Calculated properties

Calculations on Y2Co5P2 (P4/mmm, No. 123) ((001)-plane biaxial strain: -1.5%) with MGGAC yield a density of states within about 0.2 eV of the Fermi level of 0.351 states/eV per atom, a spin polarisation near the Fermi level of 5.93 % and a largest spin moment on one atom of 1.425 μB.